Computed values

HSE06 ΔSCF on r2SCAN geometries gives an In atom (with a share of the trapped electrons; neighbours O at 2.09, 2.23, 2.31 and 2.49 Å; nearest metal Ga at 3.34 Å; 3.39 Å from the defect) at interstitial H (charge -1; as a hydroxyl; nearest metals Ga at 2.6 Å, In at 2.7 Å, In at 2.7 Å, In at 2.8 Å and Ga at 3.0 Å) in amorphous oxide of In and Ga in the atomic ratio 2:1 (remark: not checked against measurements; a learned potential made the glass; it may ionize in a larger cell; metals trap two of the electrons, and in HSE06 such forms are almost never as stable as charge +1; without the cell's charged background, about 0.2 eV higher per unit of positive charge) an In 3d core-level binding energy shift relative to the In average in the defect-free film of -1.29 eV.
LAK ΔSCF on r2SCAN geometries gives an In atom (with a share of the trapped electrons; neighbours O at 2.03, 2.15, 2.21, 2.34 and 2.48 Å; nearest metal In at 2.91 Å; 2.78 Å from the defect) at interstitial H (charge -1; as a hydroxyl; nearest metals In at 2.4 Å, In at 2.6 Å, In at 2.8 Å, In at 2.8 Å and In at 3.5 Å) in amorphous oxide of In and Ga in the atomic ratio 3:1 (remark: not checked against measurements; a learned potential made the glass; it may ionize in a larger cell; metals trap two of the electrons, and in HSE06 such forms are almost never as stable as charge +1; includes a lasting rearrangement of the glass; without the cell's charged background, about 0.2 eV higher per unit of positive charge) an In 3d core-level binding energy shift relative to the In average in the defect-free film of -0.28 eV.
r2SCAN ΔSCF on HSE06 geometries gives an In atom (bonded to 5 O at 2.12 to 2.31 Å; 2.9 Å from the defect's centre; 3.5 Å into the amorphous In2O3 from the interface) at an O vacancy with 2 N in place of 2 O beside it (charge +6; 0.7 Å into the amorphous In2O3 from the interface) in a stack of amorphous In2O3 with an amorphous HfO2 overlayer (remark: atoms' shifts narrowly missed their lab check; one small model of the interface; includes a wider rearrangement of the stack; an unsure alignment; atoms move off their sites; the defect has rebonded away from its first site) a ΔEB(In 3d) referenced to the average line position inside the a-In2O3 layer without the defect of 1.19 eV.
HSE06 ΔSCF on r2SCAN geometries predicts that the nearest metal to an H on metal at an O vacancy holding one H (charge -1; with two electrons trapped on metals) in amorphous In-Ga-Zn-O (In:Ga:Zn = 4:1:1) (remark: not checked against measurements; a learned potential made the glass; without the cell's charged background, about 0.2 eV higher per unit of positive charge; most sites may ionize in a larger cell; some sites aren't minima in HSE06; some sites include a lasting rearrangement of the glass; most sites are probably less stable than at charge +1) has a mean In 3d core-level binding-energy shift over 13 In sites (relative to the In mean in the defect-free film) of -0.04 eV, a minimum In 3d core-level binding-energy shift over 13 In sites (relative to the In mean in the defect-free film) of -0.27 eV, a shift in In 3d core-electron binding energy (ΔCEBE) from the In average of the film without defects, maximum of 13 indium sites of 0.26 eV, an In 3d core-level shift (CLS) from the mean In 3d binding energy of the defect-free film, averaged over the 4 sites with 4 O and 1 H nearest neighbours of 0.01 eV and an In 3d core-level shift (CLS) from the mean In 3d binding energy of the defect-free film, averaged over the 8 sites with 5 O and 1 H nearest neighbours of -0.10 eV.
HSE06 ΔSCF on r2SCAN geometries predicts that an In atom (with a share of the trapped electrons; neighbours O at 2.15, 2.16 and 2.24 Å; nearest metal In at 2.85 Å; 2.09 Å from the defect) at an O vacancy holding one H (charge -1; as H on metal; the missing O was bonded to 3 In and 1 Zn; nearest metals In at 2.1 Å, In at 2.1 Å, Zn at 2.2 Å, In at 2.6 Å and Zn at 3.7 Å) in amorphous In-Ga-Zn-O (In:Ga:Zn = 10:1:1) (remark: not checked against measurements; a learned potential made the glass; it may ionize in a larger cell; metals trap two of the electrons, and in HSE06 such forms are almost never as stable as charge +1; without the cell's charged background, about 0.2 eV higher per unit of positive charge) has an In 3d core-level binding energy shift relative to the In average in the defect-free film of -0.14 eV.
LAK ΔSCF on r2SCAN geometries predicts that an In atom (with a share of the trapped electrons; neighbours O at 2.14, 2.16, 2.24 and 2.30 Å; nearest metal In at 2.91 Å; 1.85 Å from the defect) at an O vacancy with one H 3.4 Å away (charge -1; as H on metal; the missing O was bonded to 2 In, 1 Ga and 1 Zn; the metals nearest to the vacant site are In at 1.9 Å, In at 1.9 Å, In at 2.5 Å, Zn at 2.5 Å and Ga at 3.3 Å) in amorphous In-Ga-Zn-O (In:Ga:Zn = 3:1:1) (remark: not checked against measurements; a learned potential made the glass; metals trap two of the electrons, and in HSE06 such forms are almost never as stable as charge +1; without the cell's charged background, about 0.2 eV higher per unit of positive charge) has an In 3d core-level binding energy shift relative to the In average in the defect-free film of -0.29 eV.
HSE06 ΔSCF on r2SCAN geometries predicts that an In atom (with a share of the trapped electrons; neighbours O at 2.13, 2.17, 2.19 and 2.33 Å; nearest metal In at 2.98 Å; 3.35 Å from the defect) at interstitial H (charge -1; as a hydroxyl; nearest metals In at 2.4 Å, In at 2.5 Å, Zn at 2.6 Å, In at 2.7 Å and In at 2.8 Å) in amorphous oxide of In and Zn in the atomic ratio 2:1 (remark: not checked against measurements; a learned potential made the glass; it may ionize in a larger cell; metals trap two of the electrons, and in HSE06 such forms are almost never as stable as charge +1; includes a lasting rearrangement of the glass; without the cell's charged background, about 0.2 eV higher per unit of positive charge) has an In 3d core-level binding energy shift relative to the In average in the defect-free film of -0.29 eV.
r2SCAN ΔSCF predicts that an In atom (neighbours O at 2.06, 2.09, 2.17, 2.17 and 2.23 Å; nearest metal In at 3.09 Å; 2.61 Å from the defect) at an O vacancy (charge +2; the missing O was bonded to 3 In and 1 Ga; nearest metals In at 2.4 Å, In at 2.4 Å, Ga at 2.5 Å, In at 2.6 Å and Ga at 3.1 Å) in amorphous oxide of In and Ga in the atomic ratio 1:1 (remark: not checked against measurements; a learned potential made the glass; includes a lasting rearrangement of the glass; without the cell's charged background, about 0.2 eV higher per unit of positive charge) has an In 3d core-level binding energy shift relative to the In average in the defect-free film of 0.21 eV.
HSE06 ΔSCF on r2SCAN geometries predicts that an In atom (neighbours O at 2.09, 2.13, 2.16 and 2.19 Å; H at 1.84 Å; nearest metal In at 3.19 Å; 1.84 Å from the defect) at an O vacancy with one H 2.5 Å away (charge -1; as H on metal; the missing O was bonded to 3 In; the metals nearest to the vacant site are In at 1.7 Å, In at 2.0 Å, In at 2.5 Å, In at 3.3 Å and In at 4.0 Å) in amorphous In2O3 (remark: not checked against measurements; a learned potential made the glass; it may ionize in a larger cell; metals trap two of the electrons, and in HSE06 such forms are almost never as stable as charge +1; without the cell's charged background, about 0.2 eV higher per unit of positive charge) has an In 3d core-level binding energy shift relative to the In average in the defect-free film of 0.04 eV.
LAK ΔSCF on r2SCAN geometries gives an In atom (with a share of the trapped electrons; neighbours O at 2.13, 2.24, 2.32 and 2.38 Å; nearest metal In at 2.84 Å; 3.28 Å from the defect) at interstitial H (charge -1; as a hydroxyl; nearest metals In at 2.7 Å, Zn at 2.7 Å, Ga at 2.8 Å, Zn at 2.8 Å and Zn at 3.3 Å) in amorphous In-Ga-Zn-O (In:Ga:Zn = 5:1:6) (remark: not checked against measurements; a learned potential made the glass; it may ionize in a larger cell; metals trap two of the electrons, and in HSE06 such forms are almost never as stable as charge +1; without the cell's charged background, about 0.2 eV higher per unit of positive charge) an In 3d core-level binding energy shift relative to the In average in the defect-free film of -0.47 eV.
r2SCAN ΔSCF gives an In atom (with a share of the trapped electrons; neighbours O at 2.21, 2.22, 2.24 and 2.29 Å; nearest metal Ga at 2.71 Å; 1.19 Å from the defect) at an O vacancy (charge 0; the missing O was bonded to 1 In and 2 Ga; nearest metals In at 1.2 Å, Ga at 1.6 Å, Ga at 3.2 Å, Ga at 3.3 Å and Ga at 3.4 Å) in amorphous In-Ga-Zn-O (In:Ga:Zn = 1:4:1) (remark: not checked against measurements; a learned potential made the glass; includes a lasting rearrangement of the glass) an In 3d core-level binding energy shift relative to the In average in the defect-free film of -0.36 eV.
HSE06 ΔSCF on r2SCAN geometries gives an In atom (with a share of the trapped electrons; neighbours O at 2.13, 2.21, 2.41 and 2.52 Å; nearest metal In at 2.87 Å; 5.37 Å from the defect) at interstitial H (charge -1; as a hydroxyl; nearest metals Ga at 2.3 Å, Zn at 2.6 Å, In at 2.7 Å, Ga at 2.7 Å and Ga at 3.0 Å) in amorphous In-Ga-Zn-O (In:Ga:Zn = 3:2:1) (remark: not checked against measurements; a learned potential made the glass; it may ionize in a larger cell; metals trap two of the electrons, and in HSE06 such forms are almost never as stable as charge +1; without the cell's charged background, about 0.2 eV higher per unit of positive charge) an In 3d core-level binding energy shift relative to the In average in the defect-free film of -0.46 eV.